compound; system; theory; remark; result
gaseous Al(iPr); name: isopropylaluminium; binary-encounter-Bethe (BEB) theory on Hartree-Fock orbitals with an ωB97M-V threshold; not checked against measurements; "total ionization cross section at an incident electron energy of 50 eV 12.1 Å²; total ionization cross section at an incident electron energy of 70 eV 12.3 Å²; total ionization cross section at an incident electron energy of 100 eV 11.5 Å²; total ionization cross section at an incident electron energy of 200 eV 8.69 Å²; total ionization cross section at an incident electron energy of 500 eV 4.91 Å²; total ionization cross section at an incident electron energy of 1000 eV 2.93 Å²"
amorphous In-Ga-Zn oxide (In:Ga:Zn = 2:1:1); "O atom (neighbours Zn at 1.91 Å (which has 4 O), Zn at 1.98 Å (4 O), In at 2.20 Å (5 O), In at 2.39 Å (6 O); 2.67 Å from the defect) at an O vacancy (charge +2; the missing O was bonded to 3 In and 1 Zn; nearest metals In at 2.2 Å, In at 2.6 Å, Zn at 2.7 Å, In at 2.7 Å and In at 3.3 Å)"; DFT (r2SCAN); "not checked against measurements; a learned potential made the glass; includes a lasting rearrangement of the glass; without the cell's charged background, about 0.2 eV higher per unit of positive charge; with the core hole its sign may differ"; "ΔEB(O 1s, initial state) with respect to the pristine-film O average 0.48 eV; ΔEB(O 1s, initial state) with respect to the same site in the defect-free cell 0.97 eV"
aqueous oxidation of the Si-Si bond of Si(OH)3-SiH3 (a cluster model of silicon) by peracetic acid with HF; 3 further explicit waters, etchant at 1 mol/L, its parts already together, multistep oxidation; ωB97M-V/SMD//B3LYP-D4; this method missed its lab check; "reactant-complex free energy at 25 °C, referenced to the free reactants 13.2 kJ mol⁻¹; ΔG‡(TS1) relative to separated reactants (Si–O formation + 2 H transfers, 25 °C) 67.2 kJ mol⁻¹; ΔGIM relative to the sum of the isolated reactants (adduct intermediate, T = 25 °C) 65.9 kJ mol⁻¹; Gibbs free energy of TS2 (Si–O formation, Si–Si and O–O cleavage, H transfer) relative to the separated reactants at 25 °C 81.6 kJ mol⁻¹; relative free energy of the product complex (PC) at 25 °C, with the sum of the isolated reactants set to zero -538.5 kJ mol⁻¹"
CO2 (one molecule) on hexagonal bilayer SiO2 (free-standing, no defects); -; transition-state theory on rev-vdW-DF2 on r2SCAN+rVV10 geometries; "not checked against measurements; rough, by a factor of ten or more; no tunnelling"; "decadic logarithm of the sheet penetration rate (s⁻¹ per opening, from free gas at 1 bar, 25 °C) -9.0; decadic logarithm of the sheet penetration rate (s⁻¹ per opening, from free gas at 1 bar, 400 °C) -1.5"
polar orthorhombic ZrO2; Ir_{Zr}; DD-RSH-CAM; -; "nearest-neighbour Ir–O distance, charge state 0 1.96 angstrom; magnitude of the Ir displacement from its lattice site for defect charge 0 0.30 angstrom; nearest-neighbour Ir–O distance, charge state -1 2.03 angstrom; magnitude of the Ir displacement from its lattice site for defect charge -1 0.38 angstrom; nearest-neighbour Ir–O distance, charge state -3 1.99 angstrom; magnitude of the Ir displacement from its lattice site for defect charge -3 1.04 angstrom"
reduced-density amorphous InGaZnO4 (ρ = 4.75 g cm⁻³); "O atom (neighbours Ga at 1.83 Å (which has 4 O), In at 2.08 Å (5 O), Zn at 2.29 Å (5 O); 3.76 Å from the defect) at an O vacancy holding one H (charge -1; as H on metal; the missing O was bonded to 3 In; nearest metals In at 2.0 Å, In at 2.6 Å, In at 2.9 Å, Zn at 3.1 Å and In at 3.6 Å)"; LAK on r2SCAN geometries; "such values missed their lab check; a learned potential made the glass; metals trap two of the electrons, and in HSE06 such forms are almost never as stable as charge +1; the sign means little, as η is near 1"; "NQCC C_Q for ¹⁷O -4.14 MHz; η (EFG) 0.96"
amorphous In-Ga-Zn oxide (In:Ga:Zn = 3:2:1); O atom (bonded to 3 Ga at 1.85 to 1.87 Å), defect-free, quenched sample 1; LAK on r2SCAN geometries; "such values missed their lab check; a learned potential made the glass"; NQCC C_Q for ¹⁷O 4.36 MHz
Se-doped InP (F-43m, 6.1×10²⁰ cm⁻³, 3.12% of P sites substituted); periodic array of neutral dopants, at the undoped r2SCAN+rVV10 lattice, no spin-orbit coupling; HSE06 on r2SCAN geometries; this method missed its lab check; "ΔEBM (pristine host, rigid-band model, equal electron density) 1.084 eV; optical effective mass for the same electron doping modeled by a rigid Fermi-level shift in the undoped host 0.268 m_e; unscreened plasma frequency ħω_p (rigid-band model of the undoped host, same electron density) 1.78 eV"
monoclinic P21/c Hf0.5Zr0.5O2 with 12.5% cation-site Ga doping and 3.12% of O sites vacant for charge compensation; clamped to the polar phase's (111) plane at +2% biaxial strain, in its own lowest orientation, one quasi-random Hf14Zr14Ga4O62 cell; r2SCAN+rVV10; -; "mean qB(Ga) 2.00 e; mean qB(Hf) 2.71 e; mean qB(Zr) 2.67 e; mean qB(O) -1.34 e"
the Ir2Si-terminated MnP-type IrSi(101) / 7.3 Cl atoms per nm² / Ir2Si-terminated MnP-type IrSi(101) junction; listed from the bottom up, close-packed rows parallel, the two leads twinned; LAK + Landauer transport; "the same calculation in r2SCAN missed its lab check on sharp joins of pure metals; an idealized interface; may not be converged"; "RA product 8.06 fΩ m²; average probability of electron reflection 65.5 %; Landauer conductance divided by cross-sectional area 0.08127 ×10¹⁵ S/m²"
polar orthorhombic (Pca21) HfO2; clamped to the polar phase's (011) plane at +1% biaxial strain, in its own lowest orientation; DFT (PBEsol); not checked against measurements; energy relative to the polar orthorhombic Pca2_1 film 0.0 meV per formula unit
Al0.67Sc0.33N:B (8.33 cat%), layered hexagonal structure with the layers fixed flat; clamped to the wurtzite phase's (0001) plane at 0% biaxial strain, one quasi-random Al28Sc16B4N48 cell; r2SCAN+rVV10; -; "ECN(N) 3.1; average bond length lav of N 1.829 angstrom"
the reaction CCCCC* → CCC* + C2* on Ru(0001); -; r2SCAN+rVV10//rev-vdW-DF2; "the same calculation in rev-vdW-DF2 missed its lab check; the barrier may be too low, as DFT didn't follow the whole path"; Ea from the adsorbed reactant 1.20 eV
amorphous phase of In-Ga-Zn-O with 3:1:2 cation stoichiometry; "O atom (bonded to 3 In; 2.75 Å from the defect) at interstitial H (charge -1; as H on metal; nearest metals In at 1.8 Å, Zn at 1.8 Å, In at 2.8 Å, Zn at 2.8 Å and Zn at 3.0 Å)"; LAK on r2SCAN geometries; "such values missed their lab check; a learned potential made the glass; usually not the lowest form at this charge; includes a lasting rearrangement of the glass"; NQCC C_Q for ¹⁷O 4.64 MHz
bare Rh(111) slab; "F atom (bonded to C; one of 3 alike) of intact adsorbed CF3COOH, coverage 1.01 per nm²"; PBEsol ΔSCF on r2SCAN+rVV10 geometries; its lab check passed, but had no case like this; fluorine 1s electron binding energy below the Fermi level after calibration against a single experimental peak 686.93 eV
CH3Br adsorbed on Si-terminated TaSi2(10-12); -; detailed balance with unit sticking on optB88-vdW//rev-vdW-DF2; the same calculation in rev-vdW-DF2 missed its lab check on binding energies; "desorption rate constant at 200 °C, log10(k/s⁻¹) 10.9; desorption rate constant at 300 °C, log10(k/s⁻¹) 11.6; desorption rate constant at 400 °C, log10(k/s⁻¹) 12.0"